Simulation summary

Q: What does PBEsol give for a (001)-oriented Al$_{3}$GaW$_{3}$Ge$_{2}$ surface (C2) (film thickness 6.7 Å)?
A: The calculated band gap is 0.00 eV.

Q: What does r²SCAN give for a (100)-oriented slab of Tl$_{2}$HSBr (thickness t ≈ 12 Å (ordered-cell indices), In substitution at the outermost Tl sites)?
A: The calculated smallest direct gap is 2.108 eV.